Simulation summary

Compound  Space group  Theory  Cell volume per atom [Å3/atom]
NaAcMg4Zn12N12  P1, triclinic  r2SCANh  12.1